First-principles data

Fe2CdS4 (space group P-3m1, no. 164) by HSE → theoretical E_g 1.37 eV
ordered Ga0.8Al0.2As (space group I-4, no. 82) by r²SCAN → mean atomic volume 22.8 Å³ per atom
Li2C2O4·10H2O (space group P-1, no. 2) by HSE → theoretical direct gap E_g^dir 5.35 eV
LuMgTiH7 (space group C2/m) by r2SCAN+rVV10 (remark: the magnetic order is undecided) → maximum on-site magnetic moment 0.33 μB, magnetisation μ_0M 0.05 T, unsigned degree of spin polarisation at E_F 15 %, energy of the lowest non-ferromagnetic order relative to the ferromagnetic state 0.0 meV per magnetic atom
RuCoSr6Si (space group P-1, no. 2) by r²SCAN → theoretical E_g 0.00 eV
Ni13Fe3 (space group P-6m2, no. 187) by r²SCAN → shear modulus G 102 GPa, Young's modulus 263 GPa
LaPrAl2O6 (space group I-42m), plane: (0 0 1), along: 1 0 0 by r²SCAN → ideal strength τ_max for (001)[100] shear 35.4 GPa, critical shear strain γ_c at peak stress 35 %
ErFeZn2 (space group P4/nmm) by r²SCAN → density 8.31 g cm⁻³, electronic density of states at the Fermi level N(E_F) 0.59 per eV per atom